1. NdMg₅Ni [Cmcm, no. 63]: r2SCAN average Bader charge of Nd 1.03 e, average Bader charge of Mg 0.50 e, average Bader charge of Ni -3.52 e
2. Ca2MnF6 [P42/mnm]: r²SCAN+U Mn quadrupolar coupling magnitude 20.7 MHz, highest Mn NQR frequency 6.07 MHz
3. FeNi9Si2 [P4/mmm]: r2SCAN volume-normalized absorption cross section of a small nanosphere in water (400–700 nm) 14 μm²/μm³, volume-normalized absorption cross section of a small nanosphere in water (700–1350 nm) 2.7 μm²/μm³
4. Sr₃CaSb₂ [Immm, no. 71]: r²SCAN+rVV10 calculated band-gap energy 0.00 eV
5. Sr5FeTi4O15 [C2/m]: r²SCAN+U principal component of the electric field gradient at the iron site 1.61 ×10²¹ V/m², Fe-site field-gradient asymmetry parameter 0.09
6. Ba₂CaBi₂ [P-3m1, no. 164]: r²SCAN+rVV10 ΔEf -1.04 eV atom⁻¹
7. Au4InSn2Sb [I4/mmm]: r2SCAN shear modulus 13.2 GPa, Young's modulus 37.7 GPa, Poisson's ratio ν 0.42, mass density 11.4 g cm⁻³, incompressibility K 83.2 GPa, universal elastic anisotropy (AU) 27
8. BaCa(OH)2Cl2 [P3m1]: r2SCAN effective mass of holes in the a–b plane 13 m_0, hole mass parallel to the c-axis 7.1 m_0